{"formula": "MgNbRuIr", "sg": "F-43m, No. 216", "xc": "DFT (r2SCAN)", "bulk modulus [GPa]": 221}
{"formula": "SrLaSe2", "sg": "P4/mmm", "xc": "r²SCAN+rVV10", "bulk modulus [GPa]": 61}
{"formula": "LaCoTeO6", "sg": "P312, No. 149", "xc": "r²SCAN+U", "bulk modulus [GPa]": 155}
{"formula": "W2OF8", "sg": "P1, No. 1", "xc": "r²SCAN+U+rVV10", "bulk modulus [GPa]": 27}
{"formula": "GeIrSe", "sg": "P21", "xc": "DFT (r2SCAN)", "bulk modulus [GPa]": 147}
{"formula": "Mn2GaV2Se8", "sg": "Imm2, No. 44", "xc": "DFT (r2SCAN)", "bulk modulus [GPa]": 51}
{"formula": "RbNb4Br11", "sg": "Pmma, No. 51", "xc": "r²SCAN+rVV10", "bulk modulus [GPa]": 30}
{"formula": "Sr2GeS8O28", "sg": "P2_1/c, No. 14", "xc": "DFT (r2SCAN)", "bulk modulus [GPa]": 24}
{"formula": "Ti2Pd6Pt", "sg": "C2/m, No. 12", "xc": "DFT (r2SCAN)", "bulk modulus [GPa]": 199}
{"formula": "Sc6IrAs2", "sg": "P-62m, No. 189", "xc": "DFT (r2SCAN)", "bulk modulus [GPa]": 92}
{"formula": "Mn3GeBr8", "sg": "R-3m", "xc": "r²SCAN+U+rVV10", "bulk modulus [GPa]": 21}
{"formula": "TaV4Mo5", "sg": "P4/mmm, No. 123", "xc": "DFT (r2SCAN)", "bulk modulus [GPa]": 237}